Computed values

When Sb substituting for Bi (8-fold site) in CuHf2Bi3 (P-4m2) (1 in 12) is calculated with r2SCAN, the cell parameter a is 4.017 Å, the unit-cell parameter c is 8.691 Å, the average of the 8 shortest interatomic distances from the doping site is 2.887 Å and the relative variation of the volume per atom is -0.718 %.